Computed values

Q: What does r²SCAN with HSE06 band edges give for a Be dopant on a Zr site in ordered PbZr0.5Ti0.5O3 (R3m) (using elemental reference phases for the atomic chemical potentials) (remark: not checked against measurements)?
A: The formation energy ΔEf with the Fermi level at the center of the bandgap is 3.88 eV and the most stable charge state with the Fermi level at midgap is -2 e.

Q: What does optB86b-vdW on r²SCAN geometries give for interstitial Ta diffusion in C1 Mo1 (P-6m2) (remark: not checked against measurements; a lower path may be missing)?
A: The migration barrier within the (001) plane is 4.07 eV, the upper bound on the barrier to 3D long-range migration, Em is 4.19 eV, the transition-state solution energy of Ta, highest saddle, vs. elemental bulk Ta is 12.31 eV and the migration barrier for purely interstitial diffusion, without occupying a host lattice site is 3.60 eV.

Q: What does r2SCAN meta-GGA give for the O vacancy next to a Si dopant on a La site in hexagonal La2O3 (P-3m1) (charge +2, at a 6-fold site of O, C1 but nearly Cs symmetry, local vibrational mode: the highest of 4) (remark: its lab check passed, but had no case like this)?
A: The Δω_harm (²⁸Si→³⁰Si at defect Si) is -13.5 cm^-1.

Task: estimate the G0W0@ωB97X-D3(BJ)//ωB97X-D3(BJ) result for gaseous SnPhCl3 (name: trichloro(phenyl)tin) (remark: not checked against measurements).
Answer: vertical ionization energy from occupied level 2 (counted from the HOMO, degenerate levels as one) 11.2 eV, vertical ionization energy from occupied level 3 (counted from the HOMO, degenerate levels as one) 11.8 eV, vertical ionization energy from occupied level 4 (counted from the HOMO, degenerate levels as one) 12.2 eV, vertical ionization energy from occupied level 5 (counted from the HOMO, degenerate levels as one) 12.7 eV, vertical ionization energy from occupied level 6 (counted from the HOMO, degenerate levels as one) 12.9 eV and vertical ionization energy from occupied level 7 (counted from the HOMO, degenerate levels as one) 13.5 eV

Task: estimate the LDA on r²SCAN+rVV10 geometries result for a free-standing (110) film of 6 cation layers cut from rutile (P42/mnm) SnO2 (2×1 cell, bare, doped with 2 In for Sn and 1 O vacancy per 43 Å² cell, dopants in the second cation layer) (remark: not checked against measurements).
Answer: solution energy (taking up bixbyite In2O3 and giving off rutile SnO2) 1.050 eV per In and change in the vacuum level difference across the slab relative to the undoped slab (surface closer to the dopants minus surface farther away) -0.02 eV

Q: What does rev-vdW-DF2 give for the reaction SiH2Cl2* → SiH2Cl* + Cl* on Si-terminated IrSi(011) (axes b < a < c) precovered with 2.5 CH2CHCH2 per nm² (1.57 nm² of surface per periodic cell) (remark: not checked against measurements)?
A: The ΔrE for separately adsorbed species is -1.54 eV.

Task: estimate the rev-vdW-DF2 result for the reaction iPr-amd* → CH3CH(CH3)NC(CH2)NCH(CH3)CH3* + H* on Al/Cu-terminated η2-CuAl(001) (axes b < c < a) (iPr-amd: N,N'-diisopropylacetamidinate) (remark: this method missed its lab check).
Answer: reaction barrier measured from the adsorbed reactant 1.44 eV

Q: What does HSE06 on r²SCAN geometries give for an O atom (bonded to 2 Ga and 1 Zn; 2.82 Å from the defect) at an O vacancy (charge 0; the missing O was bonded to 1 In and 2 Ga; nearest metals Ga at 1.6 Å, In at 1.7 Å, Ga at 2.8 Å, Ga at 3.2 Å and Ga at 3.6 Å) in a-In–Ga–Zn–O with cation ratio In:Ga:Zn = 2:3:1 (remark: such values missed their lab check; a learned potential made the glass; includes a lasting rearrangement of the glass)?
A: The ¹⁷O quadrupolar coupling constant C_Q is 5.08 MHz.

Task: estimate the r²SCAN+rVV10 result for rock salt Zn0.67Mg0.33O with Ce on 2.08% of the cation sites and compensating vacancies on 2.08% of the cation sites (stress-free, one quasi-random Zn30Mg16CeO48 cell) (remark: not checked against measurements).
Answer: a 4.254 Å

Task: estimate the DD-PBE0 result for Cl_O in amorphous Ga-Zn oxide (Ga:Zn = 2:1) (at the oxygen site bound to gallium at 1.84 and 1.88 Å and to zinc at 1.96 Å before defect formation) (remark: a learned potential made the glass; not checked against measurements; one site in one model).
Answer: Fermi level, counted upwards from the conduction band minimum, at which the ion takes two electrons and parts into a neutral O vacancy and a distant ion (charge +1) -0.52 eV

Q: What does r2SCAN meta-GGA give for an Ag dopant on a Sn site in rutile SnO2 (P4_2/mnm) (spin-polarized, total moment 2 μB at charge state -1 and 1 μB at charge state -2) (remark: one charge would lose its carrier to a band; from an extrapolated curve; such barriers missed their lab check, and real ones can be far lower)?
A: The Marcus barrier for electron capture in charge state -1 is 0.48 eV and the Marcus-theory energy barrier to hole capture, initial charge -2 is 0.69 eV.

Task: estimate the HSE06 ΔSCF result for an In atom (bonded to 6 O at 2.09 to 2.21 Å; 3.2 Å from the defect's centre; 2.2 Å into the amorphous In2O3 from the interface) at an In vacancy with added 3 H (charge +2; 3.5 Å into the amorphous In2O3 from the interface) in a stack of amorphous HfO2/amorphous In2O3 heterostructure (remark: atoms' shifts narrowly missed their lab check; one small model of the interface; includes a wider rearrangement of the stack).
Answer: In 3d chemical shift from the average binding energy in the bulk-like region of the amorphous In2O3 in the absence of the defect -0.13 eV

Task: estimate the B3LYP-D4/C-PCM with no outer waters result for [Ba(C4H4O6)(OH)(H2O)5]⁻ dissolved in water (distorted dodecahedral, singlet, ligand bound by 2 carboxyl O, protonated at alcohol O ×2; ligand, in any protonation state: L-tartrate).
Answer: minimum Ba–O_carboxyl bond distance 2.749 Å, greatest interatomic distance between barium and a carboxyl oxygen bonded to it 2.889 Å, Ba–O(hydroxide) bond distance 2.635 Å, shortest Ba–O(aqua) bond length 2.810 Å and d_max(Ba–OH2) 3.006 Å

Task: estimate the PBE0-D3(BJ)/SMD//B3LYP-D4 result for the wet-etch step in which aqueous OH⁻ breaks the Si-O bond of the SiO2 cluster model Si(OSiH3)(OH)2-OSiH3 (6 additional explicit water molecules, 1 M etchant, associative mechanism) (remark: this method missed its lab check; the change with temperature is unreliable).
Answer: log10(k_Eyring/s⁻¹) per bond at 80 °C with 1 mol/L etchant 2.0

Task: estimate the HSE06 hybrid DFT result for substitutional magnesium (Mg_Ga) with additional hydrogen near the a-SiO2/a-InGaZnO4 heterointerface (2.7 angstroms inside the InGaZnO4 (amorphous) from interface 1) (remark: one site in one model).
Answer: net spin moment, q = +1 1 μ_B and largest atomic Hirshfeld spin population, on O, charge state +1 0.59 μ_B

Q: What does HISS give for In on As's site near the interface of HfO2 on In-terminated InAs(001) (8.2 Å into the InAs from interface 1, the upper cation-terminated (001) face of InAs against HfO2, at a site bonded to 4 In) (remark: one site in one model; the same calculation in HSE06 missed its lab check)?
A: The Et − Ev (+1/0), InAs is 0.32 eV.